Computed values

[r2SCAN + spin-orbit coupling] ruthenium tetracarbonyl (Ibam, no. 72), n-type conduction: Seebeck coefficient at 900 K and a carrier concentration of 1e+18 cm⁻³ = -849 uV/K, Seebeck coefficient at 900 K and a carrier concentration of 1e+19 cm⁻³ = -651 uV/K, Seebeck coefficient at 900 K and a carrier concentration of 1e+20 cm⁻³ = -452 uV/K, Seebeck coefficient at 900 K and a carrier concentration of 1e+21 cm⁻³ = -253 uV/K
[r2SCAN + spin-orbit coupling] CsAgCl2 (P4/nmm), holes: Seebeck coefficient at 900 K and a carrier concentration of 1e+18 cm⁻³ = 776 uV/K, Seebeck coefficient at 900 K and a carrier concentration of 1e+19 cm⁻³ = 578 uV/K, Seebeck coefficient at 900 K and a carrier concentration of 1e+20 cm⁻³ = 379 uV/K, Seebeck coefficient at 900 K and a carrier concentration of 1e+21 cm⁻³ = 180 uV/K
[r2SCAN + spin-orbit coupling] Bi2ErO4I (P4/mmm, no. 123), p-type transport: Seebeck coefficient at 900 K and a carrier concentration of 1e+18 cm⁻³ = 725 uV/K, Seebeck coefficient at 900 K and a carrier concentration of 1e+19 cm⁻³ = 528 uV/K, Seebeck coefficient at 900 K and a carrier concentration of 1e+20 cm⁻³ = 330 uV/K, Seebeck coefficient at 900 K and a carrier concentration of 1e+21 cm⁻³ = 145 uV/K
[r2SCAN + spin-orbit coupling] monoclinic YAM, p-type transport (remark: The holes are so heavy that they may hop rather than move in bands, which the calculation assumes): Seebeck coefficient at 900 K and a carrier concentration of 1e+18 cm⁻³ = 858 uV/K, Seebeck coefficient at 900 K and a carrier concentration of 1e+19 cm⁻³ = 660 uV/K, Seebeck coefficient at 900 K and a carrier concentration of 1e+20 cm⁻³ = 462 uV/K, Seebeck coefficient at 900 K and a carrier concentration of 1e+21 cm⁻³ = 263 uV/K
[HSE06 + spin-orbit coupling] In2SiTe (I-42d), electrons: Seebeck coefficient at 900 K and a carrier concentration of 1e+18 cm⁻³ = -406 uV/K, Seebeck coefficient at 900 K and a carrier concentration of 1e+19 cm⁻³ = -257 uV/K, Seebeck coefficient at 900 K and a carrier concentration of 1e+20 cm⁻³ = -188 uV/K
[HSE06 + spin-orbit coupling] ZrCu2Se3 (C2/m, no. 12), n-type conduction: Seebeck coefficient at 900 K and a carrier concentration of 1e+18 cm⁻³ = -586 uV/K, Seebeck coefficient at 900 K and a carrier concentration of 1e+19 cm⁻³ = -437 uV/K, Seebeck coefficient at 900 K and a carrier concentration of 1e+20 cm⁻³ = -243 uV/K, Seebeck coefficient at 900 K and a carrier concentration of 1e+21 cm⁻³ = -67 uV/K
[HSE06 + spin-orbit coupling] Ta2SrBa3O9 (P-3m1, no. 164), n-type conduction: Seebeck coefficient at 900 K and a carrier concentration of 1e+18 cm⁻³ = -745 uV/K, Seebeck coefficient at 900 K and a carrier concentration of 1e+19 cm⁻³ = -547 uV/K, Seebeck coefficient at 900 K and a carrier concentration of 1e+20 cm⁻³ = -351 uV/K, Seebeck coefficient at 900 K and a carrier concentration of 1e+21 cm⁻³ = -166 uV/K
[HSE06 + spin-orbit coupling] CdGa4P4S (R3m), electrons: Seebeck coefficient at 900 K and a carrier concentration of 1e+18 cm⁻³ = -688 uV/K, Seebeck coefficient at 900 K and a carrier concentration of 1e+19 cm⁻³ = -490 uV/K, Seebeck coefficient at 900 K and a carrier concentration of 1e+20 cm⁻³ = -294 uV/K, Seebeck coefficient at 900 K and a carrier concentration of 1e+21 cm⁻³ = -118 uV/K
[HSE06 + spin-orbit coupling] Ga2Mg2Se2S3 (P-3m1, no. 164), n-type conduction: Seebeck coefficient at 900 K and a carrier concentration of 1e+18 cm⁻³ = -480 uV/K, Seebeck coefficient at 900 K and a carrier concentration of 1e+19 cm⁻³ = -292 uV/K, Seebeck coefficient at 900 K and a carrier concentration of 1e+20 cm⁻³ = -163 uV/K
[HSE06] Bi2DyO4I (P4/mmm, no. 123), p-type transport: Seebeck coefficient at 900 K and a carrier concentration of 1e+18 cm⁻³ = 723 uV/K, Seebeck coefficient at 900 K and a carrier concentration of 1e+19 cm⁻³ = 524 uV/K, Seebeck coefficient at 900 K and a carrier concentration of 1e+20 cm⁻³ = 328 uV/K, Seebeck coefficient at 900 K and a carrier concentration of 1e+21 cm⁻³ = 149 uV/K
[HSE06 + spin-orbit coupling] Sn2SeS (Pmn21, no. 31), p-type transport: Seebeck coefficient at 900 K and a carrier concentration of 1e+18 cm⁻³ = 577 uV/K, Seebeck coefficient at 900 K and a carrier concentration of 1e+19 cm⁻³ = 416 uV/K, Seebeck coefficient at 900 K and a carrier concentration of 1e+20 cm⁻³ = 223 uV/K, Seebeck coefficient at 900 K and a carrier concentration of 1e+21 cm⁻³ = 80 uV/K
[HSE06 + spin-orbit coupling] AlIrRuHf (F-43m, no. 216), n-type conduction: Seebeck coefficient at 900 K and a carrier concentration of 1e+18 cm⁻³ = -5 uV/K, Seebeck coefficient at 900 K and a carrier concentration of 1e+19 cm⁻³ = -256 uV/K, Seebeck coefficient at 900 K and a carrier concentration of 1e+20 cm⁻³ = -326 uV/K, Seebeck coefficient at 900 K and a carrier concentration of 1e+21 cm⁻³ = -143 uV/K
[HSE06 + spin-orbit coupling] Ba3CoC3N3 (P63/m, no. 176), p-type transport: Seebeck coefficient at 900 K and a carrier concentration of 1e+18 cm⁻³ = 660 uV/K, Seebeck coefficient at 900 K and a carrier concentration of 1e+19 cm⁻³ = 557 uV/K, Seebeck coefficient at 900 K and a carrier concentration of 1e+20 cm⁻³ = 360 uV/K, Seebeck coefficient at 900 K and a carrier concentration of 1e+21 cm⁻³ = 157 uV/K
[HSE06 + spin-orbit coupling] wurtz-stannite CdCu2SiSe4, p-type transport: Seebeck coefficient at 900 K and a carrier concentration of 1e+18 cm⁻³ = 683 uV/K, Seebeck coefficient at 900 K and a carrier concentration of 1e+19 cm⁻³ = 486 uV/K, Seebeck coefficient at 900 K and a carrier concentration of 1e+20 cm⁻³ = 297 uV/K, Seebeck coefficient at 900 K and a carrier concentration of 1e+21 cm⁻³ = 143 uV/K
[HSE06 + spin-orbit coupling] SnCa3Sr3S8 (R-3m, no. 166), n-type conduction: Seebeck coefficient at 900 K and a carrier concentration of 1e+18 cm⁻³ = -516 uV/K, Seebeck coefficient at 900 K and a carrier concentration of 1e+19 cm⁻³ = -320 uV/K, Seebeck coefficient at 900 K and a carrier concentration of 1e+20 cm⁻³ = -143 uV/K
[HSE06 + spin-orbit coupling] Ca2Sr3Si2N6 (C2/c, no. 15), n-type conduction: Seebeck coefficient at 900 K and a carrier concentration of 1e+18 cm⁻³ = -533 uV/K, Seebeck coefficient at 900 K and a carrier concentration of 1e+19 cm⁻³ = -337 uV/K, Seebeck coefficient at 900 K and a carrier concentration of 1e+20 cm⁻³ = -155 uV/K